Computed values

Calculations on Sn2GeSi9 (P31m) with MACE-MPA-0 (machine-learned potential) yield a B0 of 76 GPa.
With PET-OMAD-S (machine-learned potential), we obtain for ordered Hf0.5Zr0.5N (P4/mmm, No. 123) a B0 of 255 GPa.
With PET-OMAD-S (machine-learned potential), we obtain for ordered Hf0.5Ti0.5B2 (Immm, No. 71) a B0 of 235 GPa.
Calculations on Zr2NiZnGe2 (Immm) with SevenNet-l3i5 (machine-learned potential) yield a B0 of 126 GPa.
With EAM (force field), we obtain for L12-ordered CuPt3 a B0 of 263 GPa.
Calculations on Ga2AlAs2Sb (I-4m2) with GGA-PBE yield a B0 of 56 GPa.
Calculations on Zn4Sn4SbP7 (P1, No. 1) with MACE-MPA-0+D3(BJ) (machine-learned potential) yield a B0 of 74 GPa.
Calculations on ordered GaSb0.75As0.25 (P-43m, No. 215) with GGA-PBEsol yield a B0 of 55 GPa.
With MACE-MPA-0 (machine-learned potential), we obtain for La2AlGaO6 (R-3, No. 148) a B0 of 180 GPa.
With GGA-PBEsol, we obtain for CaHfIrZn (F-43m, No. 216) a B0 of 119 GPa.
With PET-OMat-S (machine-learned potential), we obtain for Ti3Nb3Al2C4 (P-3m1, No. 164) a B0 of 171 GPa.
Calculations on B4P3N (Pm-3m) with GFN1-xTB (tight binding) yield a B0 of 208 GPa.
Calculations on Mg6Al2ScGaO12 (Pm, No. 6) with MACE-MPA-0 (machine-learned potential) yield a B0 of 143 GPa.
Calculations on ordered Zn0.25Cd0.75O (P-43m, No. 215) with vdW-DF yield a B0 of 96 GPa.
With MACE-MPA-0+D3(BJ) (machine-learned potential), we obtain for YSc2In3N6 (C2/m, No. 12) a B0 of 186 GPa.
With MACE-MPA-0 (machine-learned potential), we obtain for LaTeO (Cmce, No. 64) a B0 of 63 GPa.